DFT results

## MoNi20Zn2B6 in Imm2, no. 44, (011)-oriented surface
r2SCAN results
adsorption energy of whole H2O in r2SCAN: -0.63 eV

## Sc2NiRu in Fm-3m
r2SCAN results
bulk modulus: 131 GPa